crystal & symmetry & case & method & remark & CBM effective mass [m₀] \\
\hline
trigonal TlMgSbBr6 & P312, trigonal & - & HSE06 hybrid DFT & - & 1.07 \\
Al2Ga4SbPAs4 & Cm & - & HSE06 hybrid DFT & - & 0.10 \\
orthorhombic Lu3NbO7 & Cmcm, orthorhombic & - & r2SCAN meta-GGA & doubtful & 2.20 \\
delafossite CuGaO2 & - & +2.25% shear, axes [1-100] and [0001] & SOGGA11 & - & 0.51 \\
α-O & - & at a pressure of 3 GPa & rVV10 & - & 1.74 \\
Rb2LaInO4 & P2/m & - & WC & - & 0.31 \\
C2Cl4N3As & Cmcm & on the lattice of C2Cl4N3P & r2SCAN meta-GGA & - & 1.29 \\
tetragonal SrCaHf2O6 & P4/mmm, tetragonal & - & GGA-PBEsol & - & 0.48 \\
tetragonal Sc2VPO8 & I-4m2, tetragonal & at a pressure of 6 GPa & HSE06 hybrid DFT & - & 1.47 \\
monoclinic W2HfS5Te & Cm, monoclinic & - & r2SCAN+D3(BJ) & doubtful & 1.81 \\
trigonal CsGeO6Br & P312, trigonal & - & vdW-DF3-opt2 & - & 0.67 \\
orthorhombic Pb3ZnSe3Te & Pmm2, orthorhombic & - & mTASK & - & 0.49 \\
monoclinic C2I4O2Pt2 & C2/c, monoclinic & -2.25% equibiaxial strain in (001) & r2SCAN+D3(BJ) & doubtful: the result may have an error that comes from the set-up or the analysis & 2.67 \\
In2Ga5P7 & R3m & +4.5% uniaxial strain along [0001], other dimensions held & GGA-PBEsol & - & 0.06 \\
tetragonal Na5CuO2Te & P4/mmm, tetragonal & +1.2% shear, axes [100] and [001] & GGA-PBEsol & - & 0.47 \\
hexagonal CsSrCO3F & P-6m2, hexagonal & - & GLLB-SC & - & 0.55 \\
orthorhombic MgZn3STe3 & Amm2, orthorhombic & - & HSE06 hybrid DFT & - & 0.16 \\
monoclinic C4H6N6S3 & C2/c, monoclinic & - & rVV10 & doubtful & 5.92 \\
2H-WS2 & P6_3/mmc, hexagonal & - & r2SCAN+D3(BJ) & - & 0.53 \\
triclinic C12H14Cl2P2O8 & P-1, triclinic & - & HSE06+D3(BJ) & doubtful & 2.63 \\
CO2-III & - & at a pressure of 2 GPa & PBEsol+D3(BJ) & - & 0.75 \\
tetragonal NaBrF & I4/mmm, tetragonal & - & WC & - & 0.68 \\
rhombohedral SrLaPSe & R3m, rhombohedral & - & mTASK & - & 0.43 \\
triclinic CsGeTaS5 & P-1, triclinic & - & GGA-PBEsol & doubtful & 0.48 \\